We ran hybrid DFT (HSE06) on a N-on-Ga antisite defect (N_Ga) in wurtzite GaN (P63mc, no. 186) (charge +3, spin 1/2, about Cs symmetry, nucleus: Ga with 4 N at 1.94 to 1.96 Å, 4.73 Å from the atom with the most spin, mean of 2 alike) (remark: the isotropic part lacks core polarization) and found that its ⁶⁹Ga isotropic hyperfine coupling is 2.35 MHz and its axial hyperfine coupling constant b of ⁶⁹Ga (with A∥ = a + 2b) is 2.19 MHz.